Computed values

* Zr2NbMoN4 [Pmm2], neutral Mo vacancy, 32-atom cell: DFT (r2SCAN) density of states within about 0.4 eV of the Fermi energy 0.392 states/eV per atom